DFT results

formula  symmetry  system  functional  remark  result
single gas-phase pair of neutral H and Fe atoms  -  lowest state found, referenced to the free atoms  scalar-relativistic PBE0  not checked against measurements  interaction potential at an internuclear distance of 0.6 Å 33.33 eV; interaction potential at an internuclear distance of 0.7 Å 18.73 eV; interaction potential at an internuclear distance of 0.8 Å 10.44 eV; interaction potential at an internuclear distance of 0.9 Å 5.432 eV; interaction potential at an internuclear distance of 1 Å 2.319 eV; interaction potential at an internuclear distance of 1.1 Å 0.385 eV
clean TiN(100)  -  reaction [C4H9S]* + MoF6 → F* + [C4H9S]MoF5* at a full inhibitor layer of butanethiol (bound by BuSH → C4H9S* + ½ H2; 5.6 per nm²), surface cell area 1.78 nm²  r2SCAN+rVV10  not checked against measurements; other bonds change too; the reference layer relaxed to a lower form  reaction energy including product desorption, relative to the separated reactants 0.67 eV
dissociation of adsorbed CH$_3$NCH$_2$ into adsorbed CH$_2$NCH$_2$ and H on Mo/N-terminated β-Mo$_2$N(001)  -  -  rev-vdW-DF2  not checked against measurements; the program warned about an electronic state  reaction energy with each species adsorbed separately -0.16 eV
BP  F$\bar{4}$3m  undissociated screw dislocation, Burgers vector 1/2⟨110⟩, line along ⟨110⟩, core structure: glide set, reconstructed with a double period, dipole array with cores 16 Å apart  DFT-r2SCAN  not checked against measurements  core energy for a core radius of one Burgers vector 0.814 eV/Å; total dislocation energy per unit length, core plus elastic 1.710 eV/Å; Kb²/4π 0.862 eV/Å; volume change per unit length of dislocation 2.3 Å³/Å
Ga-doped layered hexagonal Al$_{0.67}$Sc$_{0.33}$N (8.33% of cation sites, layers held flat)  -  epitaxially strained to the (0001) plane of the wurtzite phase at 0% biaxial strain, single Al$_{28}$Sc$_{16}$Ga$_4$N$_{48}$ SQS  r2SCAN+rVV10  -  ECN(Al) 3.5; mean bond length of aluminum atoms 1.859 Å; ECN(Sc) 4.3; mean bond length of scandium atoms 2.044 Å; ECN(Ga) 3.3; mean bond length of gallium atoms 1.876 Å
Ru adatom on pristine freestanding monolayer h-BN  -  -  rev-vdW-DF2 on r2SCAN+rVV10 geometries  the same calculation in r2SCAN+rVV10 missed its lab check  E$_{sheet}$ + E$_{free}$ atom − E$_{sheet}$+atom at the most stable site 1.15 eV
amorphous InGaZnO$_4$ cooled from the melt at 270 K/ps  -  O atom (bonded to 1 Ga and 3 Zn at 1.82 to 2.35 Å), defect-free, melt-quenched sample 5  HSE06 on r2SCAN geometries  such values missed their lab check; a learned potential made the glass  NQCC C_Q for ¹⁷O 3.45 MHz
tungsten on the gallium site with added hydrogen near the interface of a-Al$_2$O$_3$ on a-InGa$_3$Zn$_2$O$_8$  -  6.3 Å into the a-InGa$_3$Zn$_2$O$_8$ from interface 1  DFT-HSE06  one site in one model; includes a wider rearrangement of the stack; an unsure charge correction; not checked against measurements  binding energy versus interstitial H 5.5 Å into amorphous InGa$_3$Zn$_2$O$_8$, positive if bound, p-type limit with E$_F$ at the a-InGa$_3$Zn$_2$O$_8$ VBM 0.94 eV; binding energy of H relative to interstitial H at 5.5 Å into the amorphous InGa$_3$Zn$_2$O$_8$, positive for bound, E$_F$ at the a-InGa$_3$Zn$_2$O$_8$ CBM 0.71 eV